Calculated properties

Crystal; Symmetry; Functional; Remark; E_mix (ref. BaIrO2 and BaIrS2, both Cmcm) [meV/atom]
Ba2Ir2S3O; Pm; MACE-MPA-0 (machine-learned potential); doubtful: the cell and its end members may not have kept one structure; 36.24